Computed values

Formula & System & Method & Remark & ¹⁷⁷Hf isotropic hyperfine parameter a$_{iso}$ [MHz] & Dipolar ¹⁷⁷Hf hyperfine coupling constant T (A∥ = a$_{iso}$ + 2T) [MHz] \\
\hline
m-HfO$_{2}$ & W$_{\mathrm{Hf}}$, charge 0, spin 1, about C1 symmetry, nucleus: Hf with 7 O at 2.04 to 2.25 Å, 3.41 Å from the atom with the most spin, mean of 2 alike & HSE & hardly checked against measurements for such a metal; the isotropic part lacks core polarization & 8.44 & 0.28 \\